Computed values

We ran HSE06 on Cs2Ir3RbS6 in Cm, No. 8 and found that its average nearest-neighbor distance around Cs (CN = 16) is 3.665 Å and its average nearest-neighbor distance around Rb (CN = 16) is 3.664 Å.